First-principles data

Crystal, Method, Remark, Result
MoS₂(0001) [P6₃/mmc] on SiO₂(101) [P4₁2₁2], r2SCAN+rVV10, -, W_sep 0.418 J/m²; minimum interfacial distance 1.61 angstrom; interface dipole Δ -1.94 eV
"PtCoO₂(0001) [R3̄m] on Nb₃Au(110) [Pm3̄n], lattice match 2", r2SCAN+rVV10, -, W_sep 6.77 J/m²; minimum interfacial distance 2.51 angstrom; V_CPD 0.969 eV
TiW(111) [Fd3̄m] [bcc (111)] on Sr₃P₂O₈(0001) [R3̄m], r2SCAN+rVV10, this method failed a lab check: work of separation, W_sep 1.28 J/m²
W₂C(111)/Pb(001) interface, r2SCAN+rVV10, -, W_sep 1.96 J/m²; work of adhesion (limited to the metal's work of cohesion) 0.933 J/m²; equilibrium wetting angle θ_eq 0 °; metal–substrate distance 1.74 angstrom
Ta₂GaC(0001) [P6₃/mmc] on CuGaS₂(101) [I4̄2d], r2SCAN+rVV10, this method failed a lab check: work of separation, W_sep 2.84 J/m²
Im-3m W(110) on P63/mmc Ta4AlC3(0001), r2SCAN+rVV10, -, W_sep 5.51 J/m²; minimum interfacial distance 2.66 angstrom; V_CPD 0.0869 eV
NbSe₂(0001) [P6₃/mmc] on Ge₂As₂Te₅(0001) [P3̄m1], r2SCAN+rVV10, this method failed a lab check: work of separation, W_sep 0.369 J/m²
"BaPbO₃(100) [Imma] on BaF₂(110) [Fm3̄m], lattice match 2", r2SCAN+rVV10, -, W_sep 0.599 J/m²; minimum interfacial distance 2.58 angstrom; interface dipole Δ 1.97 eV
CaMg₂N₂(101̄1) [P3̄m1] on CdSiAs₂(110) [I4̄2d], r2SCAN+rVV10, -, W_sep 0.957 J/m²; minimum interfacial distance 1.73 angstrom; interface dipole Δ -2.42 eV
MoS₂(0001) [R3m] on HfO₂(111) [Fm3̄m], r2SCAN+rVV10, -, W_sep 0.365 J/m²; minimum interfacial distance 3.10 angstrom; interface dipole Δ -0.0480 eV
CdF₂(110) [Fm3̄m] on CdSe(110) [F4̄3m], r2SCAN+rVV10, -, W_sep 0.531 J/m²; minimum interfacial distance 2.19 angstrom; interface dipole Δ -0.880 eV
LaSn₃(110) [Pm3̄m] on ZnSe(110) [F4̄3m], r2SCAN+rVV10, this method failed a lab check: work of separation, W_sep 0.738 J/m²